compound & case & method & remark & result \\
\hline
gas-phase reaction TiCl3(acac) → TiCl3 + acac & acac: acetylacetonato & a collision-limit estimate on CCSD(T)//PBE0-D3(BJ) & not checked against measurements & upper limit of log10 k∞ (k∞ in s⁻¹) at 200 °C -21.2; upper limit of log10 k∞ (k∞ in s⁻¹) at 300 °C -13.9; upper limit of log10 k∞ (k∞ in s⁻¹) at 400 °C -8.8 \\
a-SiO2 with an OH site density of 4.1 sites/nm² & MoCl5 adsorbed on a full inhibitor layer of HCOOH (bound by HCOOH + OH* → CHO2* + H2O; 4.1 per nm²), 1.45 nm² of surface per supercell & transition-state theory on r2SCAN+rVV10 & not checked against measurements; one patch of a glass that a learned potential made; the slab has a lower form; with estimated vibrations & activation energy for molecular desorption from the Arrhenius equation at 400 °C 0.89 eV; log10 of the prefactor of molecular desorption in s⁻¹ at 400 °C 17.6; log10[k_des,mol (s⁻¹)] at 250 °C 8.9; log10[k_des,mol (s⁻¹)] at 400 °C 10.9; log10[k_des,mol (s⁻¹)] at 550 °C 12.1 \\